## Ta₂MnF₁₂ (P1̄)
HSE06 results
theoretical Eg^dir: 5.53 eV
theoretical Eg (with SOC): 5.37 eV

## Tl2CrPaSe4 (P2/m)
HSE06 results
theoretical Eg^dir: 0.42 eV

## Li2NiMn2O6 (Cmce)
HSE06 results
theoretical Eg^dir: 3.31 eV

## Sr₃BaO₄ (Pm3̄m)
HSE06 results
theoretical Eg^dir: 3.93 eV
theoretical Eg (with SOC): 3.81 eV
theoretical spin-orbit-corrected direct band-gap energy: 3.81 eV